DFT results

ordered Mg0.25Cd0.75Te in P-43m, Bi-for-Te substitution (Bi_Te), sublattice concentration 1/16 by PET-OMat-S (machine-learned potential) -> substitution energy 1.8 eV
ordered In0.75Al0.25P0.75Sb0.25 in Pm, As-for-Sb substitution (As_Sb), sublattice concentration 1/4 by OFR2 (remark: doubtful: it includes the strain energy of another functional's geometry) -> substitution energy -0.7 eV
SrCu2O3 in Cmmm, Sc-for-Cu substitution (Sc_Cu), sublattice concentration 1/12 by BEEF-vdW (remark: doubtful: it includes the strain energy of another functional's geometry) -> substitution energy -5.8 eV
Zn2SiO4 phase II, Te-for-Zn substitution (Te_Zn), sublattice concentration 1/8 by SOGGA (remark: doubtful: it includes the strain energy of another functional's geometry) -> substitution energy 4.2 eV
ZnSnSb2 in I-42d, Mg substituting for Zn, 1 in 10 by r2SCAN+rVV10 (remark: doubtful: it includes the strain energy of another functional's geometry) -> substitution energy -0.4 eV
hexagonal Ta2N in P-31m, Bi-for-Ta substitution (Bi_Ta), sublattice concentration 1/18 by optB88-vdW (remark: doubtful: it includes the strain energy of another functional's geometry) -> substitution energy 5.6 eV
Ni2GeO4 in Fd-3m, H substituting for O, 1 in 16 by WC (remark: doubtful: it includes the strain energy of another functional's geometry) -> substitution energy 2.8 eV
Sc4PtAu2Zn in R-3m, Ga-for-Pt substitution (Ga_Pt), sublattice concentration 1/4 by DFT (PBEsol) -> substitution energy 1.3 eV